Calculated properties

AlB2-type hafnium diboride, at the r2SCAN equilibrium geometry | HSE06 + Boltzmann transport with a constant relaxation time (remark: the same calculation in r2SCAN missed its lab check on Hall coefficients for a constant mean free path) | ordinary Hall coefficient R_0 at 295 K in a weak field parallel to a (negative for electron-like carriers): -18.6 ×10⁻¹⁰ m³/C | ordinary Hall resistivity per unit field ρ_H/B at 295 K for weak B along c (negative for electron-like conduction): -10.8 ×10⁻¹⁰ m³/C | ordinary R_H at 295 K (low-field limit, directional average, negative if electron-like): -16.0 ×10⁻¹⁰ m³/C
(10-10) 180° domain wall in wurtzite Al0.917Sc0.083N, inversion domain boundary of zigzag IDB* type, one randomly generated alloy arrangement with 216 sites | r²SCAN+rVV10 | single-domain lattice constant a: 3.141 Å | unit-cell edge c of a single domain: 4.993 Å
Ti in place of one Ru atom in the top plane of the stepped Ru(10-15) surface | RPBE on rescaled rev-vdW-DF2 geometries (remark: the same calculation in rev-vdW-DF2 missed its lab check on pure metals) | substitution energy E_sub (Ti on the Ru site, elemental solid reference states): -1.46 eV | ΔE_seg (this site minus the equivalent site at 3.9 Å depth): -0.29 eV
amorphous SiOCN with 11% H (modelled as Si40O40N18C10H14), one CH4 molecule, at one cell's lowest site, centred 2.76 Å from the nearest atom of the undisturbed glass, closest contact H to H 2.24 Å | rev-vdW-DF2 on r²SCAN+rVV10 geometries (remark: not checked against measurements; the glass is a bond-switching model) | energy of solution from the gas phase (negative if energetically favourable): -0.39 eV